Simulation summary

Task: estimate the DFT-r2SCAN result for Cs2PtC2 in P-3m1.
Answer: maximum polar-mode LO frequency ω_LO 551 cm⁻¹